Computed values

Crystal, Symmetry, Case, Method, Remark, Result, lab value
KInAs, P-1, -, DD-RSH-CAM, -, calculated band-gap energy 0.9 eV, -
Mg3Pt4Zn, Fmmm, -, DFT (r2SCAN), -, calculated band-gap energy 0.0 eV, -
YScIr, P-62m, -, MACE-MPA-0 (machine-learned potential), -, isotropic shear modulus μ (Hill approximation) 27.64 GPa; VRH Young's modulus 75.44 GPa; elastic constant C11 122.3 GPa; elastic constant C12 82.22 GPa; elastic constant C13 77.55 GPa; elastic constant C33 117.9 GPa, -
V₂CuGa, P2₁/m, "(010) surface, t_film = 4.7 Å", r2SCAN+rVV10, -, work function φ 4.1 eV, -
indium(III) arsenide (InAs), -, "substitutional rhenium on the indium site, with 6.25% rhenium", hybrid DFT (HSE06), doubtful, calculated largest Eg near the Fermi energy 0.337 eV, "undoped InAs (zinc blende, F-43m): band gap 0.36 eV"
PdSeS, P3m1, "2D form, layer count 5", r2SCAN+D3(BJ), -, average nearest-neighbour interatomic distance 2.443 Å; thickness between the outermost atoms 21.97 Å; average interlayer distance d 4.854 Å, -
BaBi₂F₁₂, P1̄, "substitutional oxygen on the fluorine site (site 4 of 6), site fraction 1/24", r2SCAN+D3(BJ), -, total spin magnetic moment of the cell 1 Bohr magnetons; maximum atom-resolved spin moment 0.933 Bohr magnetons, -
BaIr₂Sn₂, Fddd, "(010) surface, t_film = 8.6 Å", r2SCAN+D3(BJ), -, calculated band-gap energy 0.0 eV, -
Zr2TiIn, P4/mmm, "Ta substituting for Zr, 1 in 16", DFT (r2SCAN), -, "unit-cell parameter a 4.365 Å; cell parameter along the c axis 4.344 Å; doped-site bond distance d_avg, averaged over the 12 nearest neighbours 3.039 Å; ΔV_atom/V_atom -0.871 %", -
hexagonal gallium sesquisulfide, P6₁, "substitutional aluminum on the gallium site (site 2 of 2), site fraction 1/12", DFT (PBEsol), -, energy of substitution -0.9 eV, -
Mg₃Y₃ZnSi₂, P6̄2m, -, DFT (r2SCAN), -, N(E) within ~0.4 eV of EF 0.428 states/eV per atom, -
CaMgAu5, I-4m2, -, BEEF-vdW, -, enthalpy of formation -0.5 eV per atom, -
CaLaRh4In2, P-6m2, "neutral La-on-In antisite, 32-atom cell, from the pure elements", hybrid DFT (HSE06), doubtful: it includes the strain energy of another functional's geometry, formation energy -0.6 eV, -
Mg₁₂FePd₁₁In₄, C2/m, -, DFT (r2SCAN), -, unit-cell parameter a 15.54 Å; b lattice parameter 8.951 Å; cell parameter along the c axis 8.869 Å, -
Rh4CoNi5, C2/m, -, r2SCAN+rVV10, -, net magnetization 1.0 μB/atom, -
FeCo₂, P3̄m1, "(101̄0) surface, t_film = 10.2 Å", DFT (PBEsol), -, surface formation energy 2.8 J m-2, -
Zr₂VTe₆, -, "neutral tellurium-site vacancy (next to 2 V and 1 Zr) in a sheet, periodic cell with 27 atoms", DFT (PBEsol), -, work function φ 4.8 eV, -
CrFeCo₄, P1̄, -, DFT (PBEsol), doubtful, enthalpy of formation 0.0 eV per atom, -
Ti₆C₅, -, "(110)-cut slab, around 9 angstroms thick, outermost titanium swapped out for zirconium", HISS, -, calculated band-gap energy 0.0 eV, -
Fe₂MnGeN, I4/mcm, -, SevenNet-0 (machine-learned potential), -, isotropic shear modulus μ (Hill approximation) 38.19 GPa; VRH Young's modulus 104.5 GPa; elastic constant C11 194.4 GPa; elastic constant C12 124.1 GPa; elastic constant C13 75.36 GPa; elastic constant C33 245.2 GPa, -
CoPt3, -, "(111) film, about 11 Å thick, with Fe for the outermost Co", DFT (PBEsol), -, N(E) within ~0.2 eV of EF 1.378 states/eV per atom; spin polarization around the Fermi energy -37.07 %; maximum atom-resolved spin moment 3.255 Bohr magnetons, -
lithia (Li₂O), Pnma, "(010) surface, t_film = 9.3 Å", HSE12s, -, electron affinity χ 1.0 eV, -
MgYCoCu₃, R3m, -, DFT (PBEsol), -, N(E) within ~0.4 eV of EF 0.668 states/eV per atom; energy relative to the composition-weighted average of MgYCu₄ and MgYCo₄ in their F4̄3m forms 36.26 meV per atom, -
HfSn3Se8, P-1, "S substituting for Se (site 1 of 4), 1 in 16", HSE06+D3(BJ), -, calculated largest Eg near the Fermi energy 0.309 eV; calculated ε(lowest unoccupied) − ε(highest occupied) 0.309 eV, -